According to HISS, an S vacancy near the interface of amorphous HfO2 on monolayer MoS2 (1.5 Å into the monolayer MoS2 from interface 2, total charge 0, reaction: the S vacancy + H2 → 2 H on its cations) (remark: one path at one site in one model; a lower spin state wasn't relaxed; not checked against measurements) has an energy of the transition state relative to the neutral site alone and H2 in the gas of 0.57 eV. At the HISS level, oxygen vacancy near the a-Y$_2$O$_3$/a-SiO$_2$ interface (1.3 Å into the amorphous Y2O3 from interface 1, total charge 0, reaction: among the atoms of the O vacancy + H2, a step that breaks Y-O, Y-H, Y-O and Y-H and forms Y-H, Y-O, Y-H and Y-H) (remark: one path at one site in one model; a more direct path may be much lower; an end point may not be fully relaxed; more than one step, with one saddle converged; not checked against measurements) shows an energy of the transition state relative to the neutral site alone and H2 in the gas of -0.62 eV. According to HSE06, V_O defect in the interface region of a-HfO$_2$ on a-SiO$_2$, interface model 2 (1.8 Å into the amorphous HfO2 from interface 1, total charge 0, reaction: among the atoms of the O vacancy + H2, a step that breaks Hf-O, Hf-O, Hf-H, Hf-H, Hf-O and Hf-O and forms Hf-H, Hf-H, Hf-O and Hf-H) (remark: one path at one site in one model; a more direct path may be much lower; not checked against measurements) has an energy of the transition state relative to the neutral site alone and H2 in the gas of -0.38 eV.